DFT results

When a La₂Bi₄Al₃Ir₃O₁₈(101̄0) slab (P3̄) is calculated with r²SCAN (remark: perhaps lowered by a distortion), the surface energy is 1.28 J/m2.